Simulation summary

GGA-PBEsol gives interstitial titanium diffusion in monoclinic O₂Zr (path: the lowest for long-range travel along one line, charge +4) (remark: a rival form or path lies close; not checked against measurements) a migration volume (positive if pressure raises the barrier) of 4.6 Å^3, a strain derivative of the migration barrier for biaxial strain in the (001) plane (tensile positive) of -18 meV/% and a change in migration barrier per unit tensile strain, uniaxial stress along [100] of 31 meV/%.

DD-r2SCAN gives F migration by the interstitial mechanism in alpha-Al2O3 (R-3c) (path: the lowest for long-range travel within one plane, charge +1) (remark: a rival form or path lies close; not checked against measurements) a migration volume (positive if pressure raises the barrier) of -1.4 Å^3, a strain derivative of the migration barrier for biaxial strain in the (001) plane (tensile positive) of 57 meV/%, a minimum strain derivative of the migration barrier over orientations, uniaxial stress along [100] (tensile strain positive) of -39 meV/% and a maximum strain derivative of the migration barrier over orientations, uniaxial stress along [100] (tensile strain positive) of 70 meV/%.

r²SCAN gives interstitial germanium diffusion in 4H-CSi (P6₃mc) (path: the lowest for long-range travel within one plane, charge +2) (remark: a rival form or path lies close; not checked against measurements) a migration volume (positive if pressure raises the barrier) of 1.8 Å^3, a strain derivative of the migration barrier for biaxial strain in the (001) plane (tensile positive) of -95 meV/%, a minimum strain derivative of the migration barrier over orientations, uniaxial stress along [100] (tensile strain positive) of -80 meV/% and a maximum strain derivative of the migration barrier over orientations, uniaxial stress along [100] (tensile strain positive) of 25 meV/%.

HSE predicts that interstitial silicon diffusion in o-HfO₂ (Pca2₁) (path: the lowest for long-range travel along one line, charge 0) (remark: a rival form or path lies close; not checked against measurements) has a migration volume (positive if pressure raises the barrier) of 10.1 Å^3, a strain derivative of the migration barrier for biaxial strain in the (001) plane (tensile positive) of -132 meV/% and a change in migration barrier per unit tensile strain, uniaxial stress along [100] of 1 meV/%.

GGA-PBEsol gives Ga migration by the interstitial mechanism in HfZrO4 (Pc) (an ordered alloy, path: the lowest for long-range travel along one line, charge +1) (remark: a rival form or path lies close; not checked against measurements) a migration volume (positive if pressure raises the barrier) of 8.1 Å^3, a strain derivative of the migration barrier for biaxial strain in the (001) plane (tensile positive) of -193 meV/% and a change in migration barrier per unit tensile strain, uniaxial stress along [100] of -53 meV/%.

RPBE predicts that migration of the Ge(Ti)–Vac(Ti) pair in alpha-Ti (path: the lowest for long-range travel within one plane) (remark: a rival form or path lies close; the same calculation in PBEsol missed its lab check) has a migration volume (positive if pressure raises the barrier) of 3.4 Å^3, a strain derivative of the migration barrier for biaxial strain in the (001) plane (tensile positive) of -74 meV/%, a minimum strain derivative of the migration barrier over orientations, uniaxial stress along [100] (tensile strain positive) of -56 meV/% and a maximum strain derivative of the migration barrier over orientations, uniaxial stress along [100] (tensile strain positive) of 45 meV/%.

RPBE predicts that migration of the Al(Ni)–Vac(Ni) pair in MnP-type NiSi (Pnma) (path: the lowest for long-range travel along one line) (remark: a rival form or path lies close; not checked against measurements) has a migration volume (positive if pressure raises the barrier) of 7.2 Å^3, a strain derivative of the migration barrier for biaxial strain in the (001) plane (tensile positive) of -136 meV/% and a change in migration barrier per unit tensile strain, uniaxial stress along [100] of -83 meV/%.

GGA-PBEsol gives migration of the Al(Zn)–Vac(Zn) pair in wurtzite OZn (P6₃mc) (path: the lowest for long-range travel within one plane, charge -1) (remark: a rival form or path lies close; not checked against measurements) a migration volume (positive if pressure raises the barrier) of -5.0 Å^3, a strain derivative of the migration barrier for biaxial strain in the (001) plane (tensile positive) of 88 meV/%, a minimum strain derivative of the migration barrier over orientations, uniaxial stress along [100] (tensile strain positive) of -11 meV/% and a maximum strain derivative of the migration barrier over orientations, uniaxial stress along [100] (tensile strain positive) of 78 meV/%.

r²SCAN gives migration of the Ga(In)–Vac(In) pair in bixbyite In₂O₃ (path: the lowest for long-range travel, charge -3) (remark: a rival form or path lies close; not checked against measurements) a migration volume (positive if pressure raises the barrier) of -0.2 Å^3, a strain derivative of the migration barrier for biaxial strain in the (001) plane (tensile positive), minimum over orientations of -127 meV/%, a rate of change of the diffusion barrier with equibiaxial tensile strain in the (001) plane, highest value over orientations of 133 meV/%, a minimum strain derivative of the migration barrier over orientations, uniaxial stress along [110] (tensile strain positive) of -84 meV/% and a maximum strain derivative of the migration barrier over orientations, uniaxial stress along [110] (tensile strain positive) of 97 meV/%.

DD-r2SCAN gives interstitial vanadium diffusion in diamond-cubic Ge (path: the lowest for long-range travel, charge +1) (remark: the same calculation in r2SCAN missed its lab check) a migration volume (positive if pressure raises the barrier) of 8.5 Å^3, a strain derivative of the migration barrier for biaxial strain in the (001) plane (tensile positive), minimum over orientations of -52 meV/%, a rate of change of the diffusion barrier with equibiaxial tensile strain in the (001) plane, highest value over orientations of -50 meV/%, a minimum strain derivative of the migration barrier over orientations, uniaxial stress along [110] (tensile strain positive) of -39 meV/% and a maximum strain derivative of the migration barrier over orientations, uniaxial stress along [110] (tensile strain positive) of -13 meV/%.

r²SCAN predicts that In migration by the interstitial mechanism in diamond cubic Si (Fd-3m) (path: the lowest for long-range travel, charge +1) (remark: a rival form or path lies close; this method missed its lab check) has a migration volume (positive if pressure raises the barrier) of 3.2 Å^3, a strain derivative of the migration barrier for biaxial strain in the (001) plane (tensile positive), minimum over orientations of -38 meV/%, a rate of change of the diffusion barrier with equibiaxial tensile strain in the (001) plane, highest value over orientations of 1 meV/%, a minimum strain derivative of the migration barrier over orientations, uniaxial stress along [110] (tensile strain positive) of -36 meV/% and a maximum strain derivative of the migration barrier over orientations, uniaxial stress along [110] (tensile strain positive) of 36 meV/%.

HSE predicts that interstitial hydrogen diffusion in hexagonal GaN (path: the lowest for long-range travel within one plane, charge +1) (remark: a rival form or path lies close; not checked against measurements) has a migration volume (positive if pressure raises the barrier) of -4.5 Å^3, a strain derivative of the migration barrier for biaxial strain in the (001) plane (tensile positive) of 92 meV/%, a minimum strain derivative of the migration barrier over orientations, uniaxial stress along [100] (tensile strain positive) of -5 meV/% and a maximum strain derivative of the migration barrier over orientations, uniaxial stress along [100] (tensile strain positive) of 104 meV/%.

r²SCAN predicts that interstitial zinc diffusion in wurtzite AlN (path: the lowest for long-range travel within one plane, charge +2) (remark: a rival form or path lies close; not checked against measurements) has a migration volume (positive if pressure raises the barrier) of 3.1 Å^3, a strain derivative of the migration barrier for biaxial strain in the (001) plane (tensile positive) of 50 meV/%, a minimum strain derivative of the migration barrier over orientations, uniaxial stress along [100] (tensile strain positive) of 16 meV/% and a maximum strain derivative of the migration barrier over orientations, uniaxial stress along [100] (tensile strain positive) of 22 meV/%.

GGA-PBEsol predicts that H migration by the interstitial mechanism in W (Im-3m) (path: the lowest for long-range travel) (remark: this method missed its lab check) has a migration volume (positive if pressure raises the barrier) of 0.1 Å^3, a strain derivative of the migration barrier for biaxial strain in the (110) plane (tensile positive), minimum over orientations of -51 meV/%, a rate of change of the diffusion barrier with equibiaxial tensile strain in the (110) plane, highest value over orientations of 9 meV/%, a minimum strain derivative of the migration barrier over orientations, uniaxial stress along [100] (tensile strain positive) of -34 meV/% and a maximum strain derivative of the migration barrier over orientations, uniaxial stress along [100] (tensile strain positive) of 15 meV/%.

GGA-PBEsol predicts that Mo migration by the vacancy mechanism in Al (Fm-3m) (path: the lowest for long-range travel, on Al's site, paired with a vacancy of Al) (remark: this method missed its lab check) has a migration volume (positive if pressure raises the barrier) of 2.8 Å^3, a strain derivative of the migration barrier for biaxial strain in the (111) plane (tensile positive), minimum over orientations of -45 meV/%, a rate of change of the diffusion barrier with equibiaxial tensile strain in the (111) plane, highest value over orientations of 13 meV/%, a minimum strain derivative of the migration barrier over orientations, uniaxial stress along [100] (tensile strain positive) of -79 meV/% and a maximum strain derivative of the migration barrier over orientations, uniaxial stress along [100] (tensile strain positive) of 33 meV/%.

r²SCAN gives Ta migration by the vacancy mechanism in Rh (Fm-3m) (path: the lowest for long-range travel, on Rh's site, paired with a vacancy of Rh) (remark: a rival form or path lies close; the same calculation in PBEsol missed its lab check) a migration volume (positive if pressure raises the barrier) of 3.0 Å^3, a strain derivative of the migration barrier for biaxial strain in the (111) plane (tensile positive), minimum over orientations of -99 meV/%, a rate of change of the diffusion barrier with equibiaxial tensile strain in the (111) plane, highest value over orientations of -53 meV/%, a minimum strain derivative of the migration barrier over orientations, uniaxial stress along [100] (tensile strain positive) of -132 meV/% and a maximum strain derivative of the migration barrier over orientations, uniaxial stress along [100] (tensile strain positive) of 50 meV/%.

GGA-PBEsol predicts that migration of the Al(Ir)–Vac(Ir) pair in fcc Ir (path: the lowest for long-range travel) (remark: this method missed its lab check) has a migration volume (positive if pressure raises the barrier) of 2.2 Å^3, a strain derivative of the migration barrier for biaxial strain in the (111) plane (tensile positive), minimum over orientations of -144 meV/%, a rate of change of the diffusion barrier with equibiaxial tensile strain in the (111) plane, highest value over orientations of -54 meV/%, a minimum strain derivative of the migration barrier over orientations, uniaxial stress along [100] (tensile strain positive) of -144 meV/% and a maximum strain derivative of the migration barrier over orientations, uniaxial stress along [100] (tensile strain positive) of 38 meV/%.

r²SCAN predicts that migration of the F(O)–Vac(O) pair in C-type O₃Y₂ (path: the lowest for long-range travel, charge +1) (remark: a rival form or path lies close; not checked against measurements) has a migration volume (positive if pressure raises the barrier) of -0.4 Å^3, a strain derivative of the migration barrier for biaxial strain in the (001) plane (tensile positive), minimum over orientations of -105 meV/%, a rate of change of the diffusion barrier with equibiaxial tensile strain in the (001) plane, highest value over orientations of 65 meV/%, a minimum strain derivative of the migration barrier over orientations, uniaxial stress along [110] (tensile strain positive) of -66 meV/% and a maximum strain derivative of the migration barrier over orientations, uniaxial stress along [110] (tensile strain positive) of 41 meV/%.

r²SCAN gives interstitial zinc diffusion in zinc-blende AsGa (path: the lowest for long-range travel, charge +2) (remark: this method missed its lab check) a migration volume (positive if pressure raises the barrier) of -1.0 Å^3, a strain derivative of the migration barrier for biaxial strain in the (001) plane (tensile positive) of 5 meV/%, a minimum strain derivative of the migration barrier over orientations, uniaxial stress along [110] (tensile strain positive) of -3 meV/% and a maximum strain derivative of the migration barrier over orientations, uniaxial stress along [110] (tensile strain positive) of 8 meV/%.

RPBE gives migration of the Mg(Mo)–Vac(Mo) pair in bcc Mo (path: the lowest for long-range travel) (remark: a rival form or path lies close; the same calculation in PBEsol missed its lab check) a migration volume (positive if pressure raises the barrier) of 0.2 Å^3, a strain derivative of the migration barrier for biaxial strain in the (110) plane (tensile positive), minimum over orientations of -49 meV/%, a rate of change of the diffusion barrier with equibiaxial tensile strain in the (110) plane, highest value over orientations of 53 meV/%, a minimum strain derivative of the migration barrier over orientations, uniaxial stress along [100] (tensile strain positive) of -4 meV/% and a maximum strain derivative of the migration barrier over orientations, uniaxial stress along [100] (tensile strain positive) of 5 meV/%.